DFT results

formula	system	method	remark	result
α-quartz SiO2(0001) with 9.7 geminal silanols per nm²	recoil ejection of Si(OH)2 from the surface, kick along the outward normal to the group Si(OH)2 as a whole, which has 2 Si-O bonds to the surface and whose Si lies 1.00 Å below the highest atom, 1.44 nm² cell at 0 K, one trajectory after a recoil of 17.04 eV	r²SCAN molecular dynamics	may be off, as the trajectory didn't conserve energy well	potential energy gain after 7.45 fs 2.46 eV; potential energy gain after 16.48 fs 5.91 eV; potential energy gain after 26.6 fs 8.84 eV; potential energy gain after 42.45 fs 11.35 eV; potential energy gain after 72.28 fs 12.53 eV; potential energy gain after 119.58 fs 11.85 eV
amorphous InGaZnO4	H atom (of a hydroxyl; nearest O at 0.982 and 1.81 Å; its O has Ga at 1.91 Å (which has 5 O), In at 2.27 Å (6 O), In at 2.57 Å (6 O)) at interstitial H (charge +1; as a hydroxyl; nearest metals Ga at 2.4 Å, In at 2.5 Å, In at 2.7 Å, In at 2.9 Å and In at 3.0 Å)	HSE06 on r²SCAN geometries	such values missed their lab check, which had only other elements; a learned potential made the glass	²H NMR quadrupolar coupling parameter C_Q 0.243 MHz; EFG asymmetry parameter η 0.08